Simulation summary

Task: estimate the SOGGA result for CdFeIr2 [Fm-3m] (remark: without LO-TO splitting).
Answer: highest-frequency Γ mode without LO–TO splitting 222 cm⁻¹